DFT results

BN (F-43m), Sb on B's site, charge +1, 1 unpaired electron, no free-carrier scattering, 1e20 defects/cm³
functional: PBEsol (partly with r²SCAN force constants) + T-matrix and Boltzmann transport
remark: the same calculation in r2SCAN missed its lab check on dopants that give free carriers; the defect's scattering is probably a little low; leaves out scattering by the defect's spin or reorientation; from a small supercell, whose images affect the defect strongly
lattice contribution to the thermal conductivity at 200 K: 306 W/mK
lattice contribution to the thermal conductivity at 400 K: 250 W/mK
lattice contribution to the thermal conductivity at 600 K: 226 W/mK

a-SiO<sub>2</sub> slab with 4.1 surface OH per nm², reaction OH* + PhSH → SPh* + H2O (PhSH = benzenethiol), 1.45 nm² supercell, gas pressure 10 Pa
functional: transition-state theory on optB88-vdW//r²SCAN+rVV10
remark: r2SCAN+rVV10 missed its lab check on sticking probabilities; one patch of a glass that a learned potential made; the slab has a lower form
Arrhenius activation energy for reaction from the adsorbed state (250 °C): 1.90 eV
decadic logarithm of the rate coefficient in s⁻¹ for reaction out of the adsorbed state at 250 °C: -7.2
log10 of the reverse rate constant in s⁻¹ at 250 °C: 1.9
log10 of the reaction probability per impingement at T = 250 °C: -14.6

monoclinic ordered Hf<sub>0.5</sub>Zr<sub>0.5</sub>O<sub>2</sub> (Pc, monoclinic), platinum interstitial (Pt<sub>i</sub>), ordered phase of the alloy, lowest-energy point on the hopping path
functional: r2SCAN
remark: a rival form or path lies close; not checked against measurements
relaxation volume ΔV<sub>rel</sub> of the +2 charge state, Fermi energy at the valence band edge: 21.8 Å³
relaxation volume ΔV<sub>rel</sub> of the +2 charge state, Fermi energy at the conduction band edge: 26.0 Å³

AlN, carbon replacing aluminum (C<sub>Al</sub>), charge 0, spin 1/2, about Cs symmetry, nucleus: Al with 4 N at 1.87 to 1.94 Å, 2.76 Å from the atom with the most spin, mean of 2 alike
functional: HSE06
atomic spin population (Voronoi partitioning): 0.010 electrons
s-orbital spin population in the atom's PAW sphere: 0.002 electrons
integrated p spin density inside the atomic PAW sphere: 0.003 electrons
d contribution to the site's PAW-sphere spin magnetisation: 0.001 electrons